Q: What does optPBE-vdW give for Zr2Sn (P4/nmm)?
A: The mean atomic volume is 23.2 A^3/atom.

Task: estimate the HSE06 result for Ga2O3 (C2/m).
Answer: mean atomic volume 11.0 A^3/atom